DFT (PBEsol) gives Mg₂Ti₃O₈ in C2/m a θD from the mean sound velocity of 543.5 K.
DFT (PBEsol) predicts that Nb2GaC MAX phase in P63/mmc has a volume per atom of 14.2 Å3/atom.
TM predicts that HfCr₃Al₂C₂ in P3m1 has a volume per atom of 12.1 Å3/atom.
SevenNet-l3i5 (machine-learned potential) gives HgZn₅Se₄Te₂ in P31m a heat of formation of -0.54 eV atom⁻¹.